{"compound": "monoclinic Ti2GeO6", "space_group": "C2/c, No. 15", "system": "(010)-oriented surface, 12.3-Å-thick slab", "method": "HSE", "calculated E_gap [eV]": 4.78}
{"compound": "V2MoAu", "space_group": "P4/mmm", "system": "(110) surface, 4.4 Å film", "method": "HISS", "calculated E_gap [eV]": 0.00}
{"compound": "tetragonal ScY4S4", "space_group": "I4/m, No. 87", "system": "(110)-oriented surface, 11.9-Å-thick slab", "method": "HSE", "calculated E_gap [eV]": 0.00}
{"compound": "monoclinic Sn4Rh3", "space_group": "C2/m, No. 12", "system": "(100)-oriented surface, 12.5-Å-thick slab", "method": "HSE", "calculated E_gap [eV]": 0.00}
{"compound": "cubic Cr2WTa", "space_group": "Fm-3m, No. 225", "method": "HSE", "calculated E_gap [eV]": 0.00}
{"compound": "AlSr", "system": "(10-10)-oriented slab, thickness ≈ 12 Å, Ga substituted for the outermost Al", "method": "HISS+SOC", "calculated E_gap [eV]": 0.00}
{"compound": "Y2NiGe2", "space_group": "C2/m", "method": "WC", "calculated E_gap [eV]": 0.00}
{"compound": "orthorhombic PbN3Br", "space_group": "Pnma, No. 62", "system": "(010)-oriented surface, 8.4-Å-thick slab", "method": "WC", "calculated E_gap [eV]": 2.88}
{"compound": "monoclinic Nb2Y2C3", "space_group": "C2/m, No. 12", "method": "HISS+SOC", "calculated E_gap [eV]": 0.00}
{"compound": "rhombohedral SnGe3", "space_group": "R-3, No. 148", "system": "(11-20)-oriented surface, 15.5-Å-thick slab", "method": "BLYP", "calculated E_gap [eV]": 0.00}
{"compound": "monoclinic RhIrLa6O14", "space_group": "C2/m, No. 12", "method": "GGA-PBEsol", "remark": "doubtful", "calculated E_gap [eV]": 0.00}
{"compound": "tetragonal Co2ErGe2", "space_group": "I4/mmm, No. 139", "method": "HSE12s", "calculated E_gap [eV]": 0.00}
{"compound": "rhombohedral Fe6ScGe4", "space_group": "R-3m, No. 166", "method": "PBEsol+DMFT", "remark": "not the ground state", "calculated E_gap [eV]": 0.00}
{"compound": "monoclinic MgBa2O3", "space_group": "C2/c, No. 15", "system": "(001)-oriented surface, 6.2-Å-thick slab", "method": "HSE", "calculated E_gap [eV]": 3.63}
{"compound": "Mg5PdAg4", "space_group": "P4/mmm", "system": "(101) surface, 12.7 Å film", "method": "HSE", "calculated E_gap [eV]": 0.00}
{"compound": "monoclinic IrCaO4", "space_group": "P21/c, No. 14", "system": "(010)-oriented surface, 7.7-Å-thick slab", "method": "r²SCAN", "remark": "doubtful: the gap is so narrow that the bands may be crossed or inverted", "calculated E_gap [eV]": 0.03}
{"compound": "monoclinic In2Ag2Cu4Au", "space_group": "C2/m, No. 12", "method": "HSE", "calculated E_gap [eV]": 0.00}
{"compound": "MgCd2S2Se", "space_group": "Imm2", "system": "(100) surface, 6.2 Å film", "method": "HSE", "calculated E_gap [eV]": 2.95}
{"compound": "Co7Ge3", "space_group": "C2/m", "system": "(100) surface, 12.0 Å film", "method": "HSE", "calculated E_gap [eV]": 0.00}
{"compound": "V6Mo", "space_group": "P-1", "method": "GGA-PBEsol", "calculated E_gap [eV]": 0.00}
{"compound": "rhombohedral PtSn2S6", "space_group": "R-3, No. 148", "method": "sX-LDA", "calculated E_gap [eV]": 1.96}
{"compound": "cubic CuPdIrTi", "space_group": "F-43m, No. 216", "system": "(110)-oriented surface, 6.4-Å-thick slab", "method": "HSE12s", "calculated E_gap [eV]": 0.00}
{"compound": "InGa4P5", "space_group": "R3m", "method": "r2SCAN+D3(BJ)-ATM", "calculated E_gap [eV]": 1.53}
{"compound": "TaW2", "space_group": "C2/m", "system": "(001) surface, 12.1 Å film", "method": "optPBE-vdW", "calculated E_gap [eV]": 0.00}